DFT results

* R-3c Zr3O(0001) on Fm-3m MgO(100): r²SCAN+rVV10 with HSE06 band edges (remark: this method failed a lab check: a barrier's change between two metals on one substrate) electron Schottky barrier 2.09 eV, hole Schottky barrier 4.60 eV
* P4/nmm LaOCl (001) on Fm-3m PbS (100), lattice match 2: r²SCAN+rVV10 with HSE06 band edges VBO (LaOCl − PbS) -3.60 eV, CBO (LaOCl − PbS) 1.56 eV